With r2SCAN, we obtain for W-doped Σ11 (113)[11̄0] symmetric tilt grain boundary in fcc Rh (solute coverage of one atom per 0.84 nm²) (remark: this method missed its lab check) an E_seg,min (from a bulk Rh substitutional site, negative if bound) of -0.01 eV.

Calculations on P segregant at the N-terminated Rh(111)/WC-type TaN(0001) coincidence interface (substitution at the most compressed Rh site, coverage one solute per 1.00 nm², 16 and 13 surface cells matched, relative rotation 13.9°, TaN strained 1.5% and 1.5%) with r2SCAN (remark: not checked against measurements; an idealized interface, with no sites tried inside the TaN) yield a solute segregation energy, referenced to a substitutional site in bulk Rh (negative values favour segregation) of -0.47 eV.

With r2SCAN, we obtain for sulfur at the coincidence-lattice interface of rhodium (111) with the nitrogen-terminated (111) face of TiN (solute occupying the most open Rh site, one per 1.00 nm², surface cells matched 16:13, rotated by 13.9°, TiN strained -0.4% and -0.4%) (remark: not checked against measurements; an idealized interface, with no sites tried inside the TiN) a solute segregation energy, referenced to a substitutional site in bulk Rh (negative values favour segregation) of -0.13 eV.

Calculations on Si at the coincidence interface of Rh(111) with Si-terminated 3C-SiC(111) (substituting for Rh 1.0 Å from the interface plane, one solute atom per 0.75 nm², matched at 4:3 surface cells, rotated by 30°, SiC strained by 0.7% and 0.7%) with r2SCAN (remark: not checked against measurements; an idealized interface, with no sites tried inside the SiC) yield a solute segregation energy, referenced to a substitutional site in bulk Rh (negative values favour segregation) of -0.12 eV.